Computed values

## tetragonal CrFeNi intermetallic (space group I4mm)
r²SCAN results
interband contribution to ε_2 at 3 eV: 24
interband contribution to ε_2 at 5 eV: 6.7

## rhombohedral SrCaRhZn intermetallic (space group R3m)
r²SCAN+rVV10 results
interband contribution to ε_2 at 0.5 eV: 40
interband contribution to ε_2 at 0.75 eV: 30
interband contribution to ε_2 at 1 eV: 17
interband contribution to ε_2 at 1.25 eV: 13
interband contribution to ε_2 at 1.5 eV: 14
interband contribution to ε_2 at 2 eV: 10

## hexagonal magnesium ruthenium phosphide MgRu₆P₄ (space group P6̄m2)
r²SCAN results
interband contribution to ε_2 at 0.5 eV: 39
interband contribution to ε_2 at 0.75 eV: 43
interband contribution to ε_2 at 1 eV: 35
interband contribution to ε_2 at 1.25 eV: 35
interband contribution to ε_2 at 1.5 eV: 29
interband contribution to ε_2 at 2 eV: 24

## tetragonal strontium rhodium palladium silicide SrRhPdSi₂ (space group I4̄m2)
r²SCAN results
interband contribution to ε_2 at 0.5 eV: 71
interband contribution to ε_2 at 0.75 eV: 45
interband contribution to ε_2 at 1 eV: 26
interband contribution to ε_2 at 1.25 eV: 17
interband contribution to ε_2 at 1.5 eV: 13
interband contribution to ε_2 at 2 eV: 9.3

## orthorhombic Au₂InBi intermetallic (space group Pmmn)
r²SCAN results
interband contribution to ε_2 at 0.5 eV: 102
interband contribution to ε_2 at 0.75 eV: 90
interband contribution to ε_2 at 1 eV: 57
interband contribution to ε_2 at 1.25 eV: 47
interband contribution to ε_2 at 1.5 eV: 38
interband contribution to ε_2 at 2 eV: 18

## rhombohedral Y₄Cu₂AgAl intermetallic (space group R3̄m)
r²SCAN results
interband contribution to ε_2 at 3 eV: 10
interband contribution to ε_2 at 5 eV: 6.0

## rhombohedral YGa₃ intermetallic (space group R3̄m)
r²SCAN results
interband contribution to ε_2 at 3 eV: 15
interband contribution to ε_2 at 5 eV: 7.9

## monoclinic Hf₂Ru₃Ga₂ intermetallic (space group C2/m)
r²SCAN results
interband contribution to ε_2 at 0.5 eV: 34
interband contribution to ε_2 at 0.75 eV: 23
interband contribution to ε_2 at 1 eV: 21
interband contribution to ε_2 at 1.25 eV: 17
interband contribution to ε_2 at 1.5 eV: 19
interband contribution to ε_2 at 2 eV: 20

## tetragonal Ni₄Cu intermetallic (space group I4/m)
r²SCAN results
interband contribution to ε_2 at 0.5 eV: 105
interband contribution to ε_2 at 0.75 eV: 74
interband contribution to ε_2 at 1 eV: 42
interband contribution to ε_2 at 1.25 eV: 35
interband contribution to ε_2 at 1.5 eV: 27
interband contribution to ε_2 at 2 eV: 19

## orthorhombic Er₃Rh₃Ga₈ intermetallic (space group Immm)
r²SCAN results
interband contribution to ε_2 at 3 eV: 18
interband contribution to ε_2 at 5 eV: 9.0

## tetragonal Ni₂RhAu intermetallic (space group P4/mmm)
r²SCAN results
interband contribution to ε_2 at 3 eV: 12
interband contribution to ε_2 at 5 eV: 5.0

## tetragonal La₂Cu₄AuGa₃ intermetallic (space group P4̄m2)
r²SCAN results
interband contribution to ε_2 at 0.5 eV: 106
interband contribution to ε_2 at 0.75 eV: 53
interband contribution to ε_2 at 1 eV: 32
interband contribution to ε_2 at 1.25 eV: 26
interband contribution to ε_2 at 1.5 eV: 19
interband contribution to ε_2 at 2 eV: 14

## orthorhombic SrPtIn₂ intermetallic (space group Cmcm)
r²SCAN results
interband contribution to ε_2 at 0.5 eV: 56
interband contribution to ε_2 at 0.75 eV: 31
interband contribution to ε_2 at 1 eV: 28
interband contribution to ε_2 at 1.25 eV: 19
interband contribution to ε_2 at 1.5 eV: 22
interband contribution to ε_2 at 2 eV: 14

## monoclinic germanium ditelluride (space group C2/c)
r²SCAN+rVV10 results
interband contribution to ε_2 at 0.5 eV: 2.3
interband contribution to ε_2 at 0.75 eV: 2.2
interband contribution to ε_2 at 1 eV: 3.6
interband contribution to ε_2 at 1.25 eV: 6.5
interband contribution to ε_2 at 1.5 eV: 8.4
interband contribution to ε_2 at 2 eV: 7.5

## Ti4V2Si3C3 (space group C2/c)
r²SCAN results
interband contribution to ε_2 at 0.5 eV: 60
interband contribution to ε_2 at 0.75 eV: 35
interband contribution to ε_2 at 1 eV: 25
interband contribution to ε_2 at 1.25 eV: 20
interband contribution to ε_2 at 1.5 eV: 20
interband contribution to ε_2 at 2 eV: 16

## Ca2Ni7AlP3 (space group I-4m2)
r²SCAN results
interband contribution to ε_2 at 0.5 eV: 35
interband contribution to ε_2 at 0.75 eV: 41
interband contribution to ε_2 at 1 eV: 42
interband contribution to ε_2 at 1.25 eV: 24
interband contribution to ε_2 at 1.5 eV: 20
interband contribution to ε_2 at 2 eV: 15

## cubic ThAl₂ intermetallic (space group Fd3̄m)
r²SCAN results
interband contribution to ε_2 at 3 eV: 19
interband contribution to ε_2 at 5 eV: 7.6

## UAuSi (space group P-6m2)
r²SCAN results
interband contribution to ε_2 at 0.5 eV: 39
interband contribution to ε_2 at 0.75 eV: 32
interband contribution to ε_2 at 1 eV: 20
interband contribution to ε_2 at 1.25 eV: 20
interband contribution to ε_2 at 1.5 eV: 21
interband contribution to ε_2 at 2 eV: 19

## monoclinic NaRe₂O₂F₆ (space group C2/m)
r²SCAN results
interband contribution to ε_2 at 0.5 eV: 0.06
interband contribution to ε_2 at 0.75 eV: 0.14
interband contribution to ε_2 at 1 eV: 0.07
interband contribution to ε_2 at 1.25 eV: 0.27
interband contribution to ε_2 at 1.5 eV: 2.9
interband contribution to ε_2 at 2 eV: 0.03

## cubic Mg₃TiIr₂ intermetallic (space group Fd3̄m)
r²SCAN results
interband contribution to ε_2 at 0.5 eV: 42
interband contribution to ε_2 at 0.75 eV: 28
interband contribution to ε_2 at 1 eV: 27
interband contribution to ε_2 at 1.25 eV: 24
interband contribution to ε_2 at 1.5 eV: 21
interband contribution to ε_2 at 2 eV: 22

## cubic gold silicide Au₄Si (space group Im3̄m)
r²SCAN results
interband contribution to ε_2 at 3 eV: 5.9
interband contribution to ε_2 at 5 eV: 5.5

## orthorhombic La₂Zn₂Al intermetallic (space group Cmmm)
r²SCAN results
interband contribution to ε_2 at 3 eV: 9.1
interband contribution to ε_2 at 5 eV: 7.2

## tetragonal strontium gold tin silicide Sr₂Au₄SnSi₃ (space group P4̄m2)
r²SCAN results
interband contribution to ε_2 at 3 eV: 12
interband contribution to ε_2 at 5 eV: 5.9

## tetragonal CaMg₃Pd₄ intermetallic (space group P4/mmm)
r²SCAN results
interband contribution to ε_2 at 0.5 eV: 142
interband contribution to ε_2 at 0.75 eV: 52
interband contribution to ε_2 at 1 eV: 19
interband contribution to ε_2 at 1.25 eV: 9.8
interband contribution to ε_2 at 1.5 eV: 6.6
interband contribution to ε_2 at 2 eV: 9.3